compound  system  theory  remark  net number of Co atoms deposited per unit area per cycle at 100 °C [atoms/nm²]  net number of Si atoms deposited per unit area per cycle at 100 °C [atoms/nm²]  net number of Co atoms deposited per unit area per cycle at 200 °C [atoms/nm²]  net number of Si atoms deposited per unit area per cycle at 200 °C [atoms/nm²]  net number of Co atoms deposited per unit area per cycle at 300 °C [atoms/nm²]  net number of Si atoms deposited per unit area per cycle at 300 °C [atoms/nm²]
thermal atomic layer deposition of CoSi on the Co/Si-terminated (100) surface of CoSi by sequential exposure to Co(acac)2 and Si3H8  doses: 10 Pa for 2 s then 100 Pa for 10 s, with 5 s purges, acac: acetylacetonate  a mean-field microkinetic model on RPBE//rev-vdW-DF2 (worse than guessing on published processes)  this model missed its lab check; growth from the precursor alone may be false; the model has no sink for the precursor's carbon, so any that stays limits growth; no growth of CoSi; that may be false, as this functional puts deposition too far uphill  0.00  0.00  0.00  0.00  0.00  0.00